First-principles data

Within HSE06 hybrid DFT, Hf2N2O (I4/mmm) is found to have a calculated widest gap near the Fermi level of 3.012 eV and a calculated gap between filled and empty levels of 3.012 eV.